Simulation summary

According to r2SCAN+D3(BJ), PbTeS4 in P2/m has a bulk modulus B of 32 GPa.